Crystal	Space group	System	Functional	Remark	Isotropic ²⁹Si hyperfine coupling a [MHz]	Axial ²⁹Si hyperfine coupling b (A∥ = a + 2b) [MHz]
4H-carborundum	P6₃mc	pair made of a F-for-C substitution and the Si vacancy, 4H polytype, charge 0, spin 1/2, on the hexagonal site of C and the quasi-cubic site of Si, about C1 symmetry, nucleus: Si with 4 C at 1.83 to 1.90 Å, 1.83 Å from the atom with the most spin, the 2nd highest in isotropic coupling's size of 3 such	PBEsol on HSE06 geometries	the isotropic part lacks core polarization	19.2	0.23
elemental silicon-I	-	pair made of a Si vacancy and Li at an interstitial site, charge +1, spin 1, about Cs symmetry, nucleus: Si with 4 Si at 2.36 to 2.38 Å, 6.86 Å from the atom with the most spin	PBEsol on HSE06 geometries	the isotropic part lacks core polarization	-8.25	-2.04